DFT results

We ran SOGGA on AlBGa₂N₄ (space group #111) (remark: without LO-TO splitting) and found that its highest phonon wavenumber at q = 0 (without LO–TO splitting) is 753 cm^-1.
We ran PET-OMAD-S (machine-learned potential) on C₇PbSi₆ (space group #119) (remark: without LO-TO splitting) and found that its highest phonon wavenumber at q = 0 (without LO–TO splitting) is 875 cm^-1.